Computed values

TaFeB in P-62m, (10-10) surface, 10.2 Å film; r²SCAN (remark: doubtful: it includes the strain energy of another functional's geometry); specific surface energy: 3.61 J/m^2